Computed values

Formula & Symmetry & System & Functional & Energy relative to the unstrained cell [meV/atom] & Mean in-plane stress, positive in tension [GPa] \\
\hline
Li$_{2}$GaAlO$_{4}$ & C2/m, #12 & (001) biaxial strain, ε = +2% & DFT (PBEsol) & 5.262 & 4.715 \\